Computed values

Compound	Symmetry	Method	Result
AgIn₃Sb₂Te₂	P4̄m2	r2SCAN with independent particles and HSE06's gap	polarization-dependent absorption edge shift 0.16 eV; high-frequency dielectric constant ε_∞ in the independent-particle approximation 11.06; theoretical maximum solar cell efficiency for a film 500 nm thick 18.2 %; absorption coefficient at 589 nm 9.71 per μm
Y₃Ru₂Hg	P3̄m1	r2SCAN+rVV10	ΔH_f -0.4 eV/atom